DFT results

CuMnVO4 (Cmcm) | r2SCAN+U (remark: with a line 93% as strong at 697 cm⁻¹) | wavenumber of the most intense infrared absorption band: 799 cm^-1
BaCuVO3(PO4) (Pnma) | r2SCAN+U | wavenumber of the most intense infrared absorption band: 823 cm^-1 | maximum IR mode intensity: 1905 km/mol per formula unit | total IR intensity per unit volume: 55.12 km/mol per Å³ | relative contribution of the strongest band to the total infrared intensity: 23 % | highest zone-centre vibrational wavenumber excluding the longitudinal-optical (LO) shift: 1310 cm^-1